Q: What does HSE06 ΔSCF on r2SCAN+rVV10 geometries give for a surface Zr atom (bonded to 6 O and H; 0.9 Å below the adsorbate-free surface's top heavy atom) beside intact adsorbed SiH2Cl2 on clean monoclinic ZrO₂(1̄11) slab (areal coverage of 0.75 per square nanometer) (remark: its lab check passed, but had no case like this; its calibration, in a metal, may not carry over; at best metastable, as a reacted form is lower; less sure for a transition metal in a compound)?
A: The E_B(Zr 3d5/2) (adsorbate-free surface E_vac = 0, calibrated to one experimental line) is 186.73 eV.

Q: What does r2SCAN ΔSCF on r2SCAN+rVV10 geometries give for a Zr atom (bonded to 4 Cl, and to 2 O of the surface) of intact adsorbed ZrCl4 on clean monoclinic HfO₂(001) slab (areal coverage of 0.95 per square nanometer) (remark: its lab check passed, but had no case like this; the surface is metastable, as it has a lower form; partly dissociated, with a bond stretched by over 18%; its calibration, in a metal, may not carry over; a bond of the surface opens; less sure for a transition metal in a compound)?
A: The E_B(Zr 3d5/2) (adsorbate-free surface E_vac = 0, calibrated to one experimental line) is 187.60 eV.

Q: What does HSE06 ΔSCF on r2SCAN+rVV10 geometries give for a Zr atom (in C9H24N3Zr; bonded to 3 N, and to 2 N of the surface) of the adsorbed product of the step N-H* + Zr(NEtMe)4 → N-Zr(NEtMe)3* + HNEtMe on β-Si₃N₄(0001) slab terminated by 6.0 NH₂ and 6.0 NH per square nanometer of surface (areal coverage of 0.67 per square nanometer) (remark: its lab check passed, but had no case like this; its calibration, in a metal, may not carry over; the product may have lower forms; less sure for a transition metal in a compound)?
A: The E_B(Zr 3d5/2) (adsorbate-free surface E_vac = 0, calibrated to one experimental line) is 184.30 eV.

Q: What does HSE06 ΔSCF on r2SCAN+rVV10 geometries give for a Zr atom (in C9H17N2Zr; bonded to 2 N and 5 C, and to 2 O of the surface) of the adsorbed product of the step O-H* + ZrCp(NMe2)3 → O-Zr(C5H5)(NMe2)2* + HNMe2 on hydroxylated wurtzite ZnO(0001), with 5.6 bridging OH per nm² (coverage 0.92 per nm²) (remark: its lab check passed, but had no case like this; the slab has an unscreened polarization field; the slab's own field lowers the top's lines by roughly 0.2 eV against the substrate's; its calibration, in a metal, may not carry over; the product may have lower forms; less sure for a transition metal in a compound)?
A: The E_B(Zr 3d5/2) (adsorbate-free surface E_vac = 0, calibrated to one experimental line) is 183.78 eV.